First-principles data

trigonal InGaN2 (No. 156)
functional: PET-MAD-S 1.6+D3(BJ) (machine-learned potential)
heat of formation: -0.36 eV/atom

PtCuAl4 (I422)
functional: GGA-PBE
remark: doubtful: it includes the strain energy of another functional's geometry
heat of formation: -0.45 eV/atom

tetragonal RuCuAl2 (No. 123)
functional: PET-OMat-S (machine-learned potential)
heat of formation: -0.52 eV/atom

monoclinic Bi2Sb2STe2Se3 (No. 8)
functional: PBE+D3(BJ)
heat of formation: -0.30 eV/atom

hexagonal TaSi (No. 194)
functional: r²SCAN
remark: doubtful: it includes the strain energy of another functional's geometry
heat of formation: 0.24 eV/atom

monoclinic BiAsSb2Se3Te3 (No. 6)
functional: RPBE+D3
remark: doubtful: it includes the strain energy of another functional's geometry
heat of formation: -0.19 eV/atom

monoclinic BaCa5 (No. 12)
functional: SevenNet-l3i5 (machine-learned potential)
heat of formation: 0.01 eV/atom

trigonal ScAlN2 (No. 156)
functional: GGA-PBEsol
heat of formation: -1.55 eV/atom

hexagonal TiMoN2 (No. 187)
functional: LDA
heat of formation: -1.47 eV/atom

gamma-InSe
functional: PBE+D3
remark: doubtful: it includes the strain energy of another functional's geometry
heat of formation: -0.53 eV/atom
experimental value: formation enthalpy -118 kJ/mol (rhombohedral, 298 K)

PtNiGeSi (Pmn21)
functional: GGA-PBEsol
heat of formation: -0.54 eV/atom

monoclinic VSnSe4 (No. 12)
functional: PBE+D3(BJ)
heat of formation: -0.44 eV/atom